We ran HSE06 ΔSCF on r2SCAN geometries on the Te–Te complex (Te_Si–Te_Si) in elemental silicon (charge +2, atom: Te with 3 Si at 2.58 Å, part of the defect) (remark: such values missed their lab check, which had only other elements; one k-point can split like atoms by about 0.3 eV) and found that its ΔEB(Te 3d) relative to Te_Si (q = +2) is -0.81 eV.
When F on Te's site next to a vacancy of Cd in zinc-blende CdTe (F-43m) (charge +1, atom: Te with 1 Te at 2.81 Å and 2 Cd at 2.87 to 2.91 Å, 2.2 Å from the defect) is calculated with r2SCAN ΔSCF (remark: such values missed their lab check, which had only other elements; less sure, as charge may have moved towards the hole), the change in tellurium 3d binding energy from its perfect-crystal value is 0.69 eV and the final-state term of the Te 3d CLS (referenced to the defect-free bulk) is -0.08 eV.
When the N–Te complex (N_P–Te_P) in gallium(III) phosphide (charge +1, atom: Te with 4 Ga at 2.63 to 2.67 Å, part of the defect) is calculated with PBEsol ΔSCF on r2SCAN geometries (remark: such values missed their lab check, which had only other elements; one k-point can split like atoms by about 0.3 eV), the ΔEB(Te 3d) relative to Te_P (q = +1) is -0.03 eV.